Computed values

crystal & symmetry & system & functional & net spin moment [Bohr magnetons per atom] \\
\hline
RhFe4Zr5 & #123 & (101) surface, d_slab = 9.3 Å & DFT-PBEsol & 0.4 \\
Cu4Ag2Ni & #160 & (11-20) surface, d_slab = 4.0 Å & DFT-PBEsol & 0.1 \\
NiPtCo4 & #191 & (11-20) surface, d_slab = 8.0 Å & DFT-PBEsol & 1.4 \\
LiMnF4 & P21/c & (010) surface, 9.3 Å film & LDA+U & 0.7 \\
AlFeMnB2 & #12 & - & DFT-PBEsol & 0.4 \\
Co3Rh2 & #166 & (10-11) surface, d_slab = 8.9 Å & MS-PBEl & 1.5 \\
Fe4LuGe2 & #136 & (100) surface, d_slab = 10.5 Å & DFT-PBEsol & 0.6 \\
RhMnTe & #216 & (110) surface, d_slab = 10.7 Å & DFT-HSE06 & 1.4 \\